Computed values

rev-vdW-DF2 run on Zn in place of one Si atom 0.6 Å below the Si-terminated hexagonal MoSi2(10-11) surface finished: signed vertical distance of Zn above the clean slab's top atoms = -0.34 Å, shift of Zn from its lattice site = 0.25 Å, shortest Zn–Si distance = 2.59 Å, shortest Zn–Mo distance = 2.68 Å, Bader charge of the zinc atom = 0.11 e, largest host-lattice atomic displacement u_max = 0.12 Å